1. monoclinic CdZn2Ca3S3Se3 (Cm, No. 8): HSE06 crystallographic density D_x 3.636 g/cm³, average nearest-neighbor distance 2.517 Å, lattice parameter a 14.68 Å, lattice parameter b 4.319 Å, cell length c 10.08 Å, lattice angle β of the conventional cell 95.45 degrees
2. tetragonal Zn4FePt5 (P4/mmm, No. 123): PBEsol+DMFT maximum long-time d-shell magnetic moment in the paramagnetic phase 2.810 μB, largest instantaneous d-shell moment m_inst 2.959 μB